Computed values

PBE0-D3(BJ)//ωB97X-D3(BJ) run on the gas-phase ligand exchange TiBr4 + SiH3N(CH3)2 → Ti(N(CH3)2)Br3 + SiH3Br (remark: not checked against measurements) finished: 298 K reaction enthalpy = -12.1 kJ mol⁻¹
PW6B95-D3(BJ)//ωB97X-D3(BJ) run on gas-phase protolysis Ir(EtCp)(cod) + N2H4 → Ir(NH2NH)(cod) + EtCpH, EtCpH: 1-ethylcyclopentadiene, cod: 1,5-cyclooctadiene (remark: the same calculation in ωB97M-V missed its lab check on transition metals' reaction enthalpies) finished: 298 K reaction enthalpy = 149.6 kJ mol⁻¹
PBE0-D3(BJ) run on gas-phase reaction cyclo[CH2CHCHCH2CHCHCHCH] → cyclo[CCCH2CHCHCH2CHCH] + H2 (remark: not checked against measurements) finished: ΔH_298K of reaction = 241.1 kJ mol⁻¹, ΔrS(298 K, 1 bar) = 133 J/(mol K)
ωB97M-V//ωB97X-D3(BJ) run on homogeneous gas reaction in which MoO₂F₂ and AlI₃ swap ligands to yield MoO₂FI and AlFI₂ (remark: not checked against measurements) finished: 298 K reaction enthalpy = -29.6 kJ mol⁻¹, reaction free energy ΔG at 100 °C and 1 bar = -37.0 kJ mol⁻¹, reaction free energy ΔG at 200 °C and 1 bar = -39.3 kJ mol⁻¹, reaction free energy ΔG at 300 °C and 1 bar = -41.7 kJ mol⁻¹, reaction free energy ΔG at 400 °C and 1 bar = -44.1 kJ mol⁻¹
ωB97M-V//PBE0-D3(BJ) run on gas-phase reaction Al(C2H5)2(acac) → Al(CH3C(O)CHC(CH2)O)(C2H5) + C2H6, acac: acetylacetonate (remark: not checked against measurements) finished: ΔH_298K of reaction = 94.0 kJ mol⁻¹
PBE0-D3(BJ) run on the gas-phase reaction ZnH(OEt) → ZnH(OH) + C2H4 (remark: not checked against measurements) finished: ΔH_298K for the reaction = 61.4 kJ mol⁻¹, entropy change of the reaction at 298 K and 1 bar = 140 J/(mol K)
r2SCAN-D4//PBE0-D3(BJ) run on gas-phase reaction Ru(acac)3 + NH3 → Ru(NH2)(acac)2 + Hacac, acac: acetylacetonato (remark: not checked against measurements) finished: ΔH_298K for the reaction = 137.0 kJ mol⁻¹
CCSD(T)//ωB97X-D3(BJ) run on the gas-phase reaction HF + cyclo[OSiH2OSiH2OSiH2] → HOSiH2OSiH2OSiH2F, second reactant: a molecular model of a siloxane ring of three Si; surface modeled: silica (remark: not checked against measurements) finished: 298 K reaction enthalpy = -54.5 kJ mol⁻¹
ωB97M(2)//PBE0-D3(BJ) run on the gas-phase reaction AlH2(NHtBu) → AlH + tBuNH2 (remark: not checked against measurements) finished: ΔH_298K for the reaction = 209.8 kJ mol⁻¹
ωB97M-V//PBE0-D3(BJ) run on gas-phase reaction InMe2(NHiPr) → InHMe2 + HN=CMe2 (remark: not checked against measurements) finished: ΔH_298K for the reaction = 94.2 kJ mol⁻¹, ΔG (298 K, 1 bar) = 43 kJ mol⁻¹, ΔG (500 K, 1 bar) = 6 kJ mol⁻¹, ΔG (700 K, 1 bar) = -32 kJ mol⁻¹
r2SCAN-D4//PBE0-D3(BJ) run on the gas-phase reaction Al(EtCp)(CH3)2 → Al(EtCp) + C2H6 (remark: not checked against measurements) finished: ΔH_298K of reaction = 69.3 kJ mol⁻¹
ωB97M(2)//PBE0-D3(BJ) run on gas-phase reaction Sc(acac)3 → Sc(acac)2 + acac, acac: acetylacetonate (remark: not checked against measurements) finished: ΔH_298K of reaction = 496.2 kJ mol⁻¹